DFT results

MgIn2Se4 (P-42m) by MS-B86bl => volume 29.9 Å³/atom